tetragonal Li2O in P42/mnm by DFT (r2SCAN) -> formation energy -1.91 eV/atom [observed: Li2O (fluorite type, Fm-3m): formation enthalpy = -142.4 kcal/mol (298 K)]
monoclinic AuO4PdZn2 in P2/m by hybrid DFT (HSE06) -> formation energy -0.82 eV/atom
monoclinic S4SnTi in P2/m by rev-vdW-DF2 -> formation energy -0.84 eV/atom
monoclinic O8Sn3Ti in Pc by hybrid DFT (HSE06) -> formation energy -2.04 eV/atom
K2Li2Ba4Ag4Po3Te9 in P1 by r2SCAN+rVV10 -> formation energy -1.08 eV/atom
orthorhombic AuBiO2 in Pnma by DFT (r2SCAN) -> formation energy -0.78 eV/atom
SrMg2TeO6 in C2/m by DFT (r2SCAN) -> formation energy -2.38 eV/atom
rhombohedral B2Dy3Er3Pb2 in R-3m by DFT (r2SCAN) -> formation energy -0.56 eV/atom